Formula, Space group, Case, Method, Bond length N-Ti (at the defect) [Å]
MgO, Fm-3m, "N on O's site next to Ti on Mg's site, charge +1, C4v symmetry", HSE06 at r2SCAN's lattice, 1.795